Simulation summary

Ga4PBi3 (P-43m); DFT-r2SCAN; density of states within about 0.4 eV of the Fermi level: 0.081 states/eV per atom; shear modulus (Hill average): 28.38 GPa; Young's modulus (Hill average): 71.59 GPa; elastic constant C11: 77.59 GPa; elastic constant C12: 36.18 GPa; elastic constant C44: 35.06 GPa
Sn6ScCa (P4/mmm); optB88-vdW; density of states within about 0.4 eV of the Fermi level: 0.457 states/eV per atom
Al6NiCo3W6 (P-6); DFT-HSE06; density of states within about 0.4 eV of the Fermi level: 0.523 states/eV per atom
CuGe (P6_3/mmc), neutral vacant Cu site, 32-site supercell; DFT (LDA); density of states within about 0.4 eV of the Fermi level: 0.328 states/eV per atom
Pd2NiAu (P4/mmm), Ag substituting for Au, 25% Ag; DFT-PBEsol; density of states within about 0.4 eV of the Fermi level: 1.110 states/eV per atom; spin polarisation near the Fermi level: -50.51 %; net spin moment of the cell: 5.465 μB; largest spin moment on one atom: 0.879 μB
Ru5Si3 (P6_3/mcm); TM; density of states within about 0.4 eV of the Fermi level: 0.680 states/eV per atom
Y3Rh2AuIn3 (P-62m), Cd substituting for In, 11.1% Cd; DFT-r2SCAN; density of states within about 0.4 eV of the Fermi level: 0.606 states/eV per atom
Rh6Mg2C (Fm-3m), P substitutional on C, 1 in every 4 substituted; r²SCAN+SOC; density of states within about 0.4 eV of the Fermi level: 0.758 states/eV per atom
CrTi2Zr2N5 (I4/mmm), neutral vacant N site (next to 1 Cr, 1 Ti and 4 Zr), 50-site supercell; DFT-HSE06; density of states within about 0.4 eV of the Fermi level: 0.283 states/eV per atom; spin polarisation near the Fermi level: 3.50 %; net spin moment of the cell: 15.18 μB; largest spin moment on one atom: 2.990 μB
Ba2Zn (I4/mmm), Mg substituting for Zn, 1 in 9; rMS-RPBEl; density of states within about 0.4 eV of the Fermi level: 0.986 states/eV per atom
AlIn4Mg3Ba2 (C222), Sn substitutional on Mg (4-fold site), 1 in every 9 substituted; TM; density of states within about 0.4 eV of the Fermi level: 0.428 states/eV per atom
Pd2W (Immm), neutral antisite Pd on the W sublattice, 27-site supercell; DFT-PBEsol; density of states within about 0.4 eV of the Fermi level: 0.649 states/eV per atom
InCaGe (P6_3/mmc), neutral antisite Ca on the In sublattice, 36-site supercell; DFT-HSE06; density of states within about 0.4 eV of the Fermi level: 0.117 states/eV per atom
ditungsten trinitride (W2N3) (P6_3/mmc), B substitutional on N (3-fold site), 1 in every 24 substituted; SG4; density of states within about 0.4 eV of the Fermi level: 0.235 states/eV per atom
ZrNi2Si2 (I4/mmm); AM05; density of states within about 0.4 eV of the Fermi level: 0.611 states/eV per atom
Sn2NbHfS8, 2D form; SOGGA; density of states within about 0.4 eV of the Fermi level: 0.264 states/eV per atom